First-principles data

[one-shot HSE06 on r2SCAN+rVV10 orbitals and geometries] vacuum-separated Hf0.5Zr0.5O2 (010) slab containing 6 cation layers and constructed from the monoclinic structure (space group P21/c), Hf and Zr in alternate planes, in-plane lattice relaxed, with areas as cut, bare (remark: not checked against measurements; the k-mesh can miss a band edge): electron affinity (from the bulk band edge, face with the higher vacuum level) = 3.44 eV, electron affinity (from the bulk band edge, face with the lower vacuum level) = 3.41 eV
[one-shot HSE06 on r2SCAN+rVV10 orbitals and geometries] unsupported 6-cation-layer ZrO2 (100) slab cleaved from the antipolar Pbca phase, indexed on a 10.1 × 5.3 × 5.1 Å cell, 2×1 cell, bare (remark: not checked against measurements; the k-mesh can miss a band edge): electron affinity (from the bulk band edge, mean of both faces) = 3.40 eV
[r2SCAN+rVV10] vacuum-separated HfO2 (001) slab containing 3 cation layers and constructed from the monoclinic structure (space group P21/c), bare (remark: not checked against measurements; it may have no barrier to the lower form; only metastable; the k-mesh can miss a band edge): electron affinity (from the bulk band edge, face with the higher vacuum level) = 3.30 eV, electron affinity (from the bulk band edge, face with the lower vacuum level) = 3.07 eV